Calculated properties

rhombohedral thallium lead oxide TlPbO3 in R3c by r²SCAN, for the best-conducting or the mean polarisation => lowest plasmon energy for the most conductive or the average polarisation 1.03 eV
tetragonal intermetallic BaPd2Al2 in I4/mmm, wavelength: 633, thickness: 10 by PBEsol, for the best-conducting or the mean polarisation (remark: above a zero of ε1 at 2.95 eV that is too damped to count) => lowest plasmon energy for the most conductive or the average polarisation 11.40 eV
Dy3Sc2S6 in C2/m by r²SCAN, for the best-conducting or the mean polarisation => lowest plasmon energy for the most conductive or the average polarisation 2.14 eV
Li4Zn5Si3 in P-6m2 by r²SCAN+rVV10, for the best-conducting or the mean polarisation => lowest plasmon energy for the most conductive or the average polarisation 14.12 eV
hexagonal intermetallic SrHg3 in P6_3/mmc by r²SCAN, for the best-conducting or the mean polarisation => lowest plasmon energy for the most conductive or the average polarisation 6.64 eV
hexagonal intermetallic CaMgTl in P-62m by r²SCAN, for the best-conducting or the mean polarisation (remark: above a zero of ε1 at 1.39 eV that is too damped to count) => lowest plasmon energy for the most conductive or the average polarisation 10.48 eV
Ca4Hf5N8 in P-3m1 by r²SCAN+rVV10, for the best-conducting or the mean polarisation => lowest plasmon energy for the most conductive or the average polarisation 2.05 eV
rhombohedral titanium ruthenium antimonide Ti5Ru6Sb3 in R3m, wavelength: 633, thickness: 10 by r²SCAN, for the best-conducting or the mean polarisation => lowest plasmon energy for the most conductive or the average polarisation 17.31 eV
tetragonal calcium beryllium arsenide CaBeAs2 in I4/mmm by r²SCAN, for the best-conducting or the mean polarisation => lowest plasmon energy for the most conductive or the average polarisation 16.33 eV
SrNb2O5 in I41/amd, wavelength: 633, thickness: 10 by PBEsol, for the best-conducting or the mean polarisation => lowest plasmon energy for the most conductive or the average polarisation 2.19 eV
tetragonal palladium telluride Pd2Te in P4/nmm by r²SCAN, for the best-conducting or the mean polarisation => lowest plasmon energy for the most conductive or the average polarisation 14.66 eV
orthorhombic intermetallic Li2Bi in Cmcm by r²SCAN+rVV10, for the best-conducting or the mean polarisation => lowest plasmon energy for the most conductive or the average polarisation 12.59 eV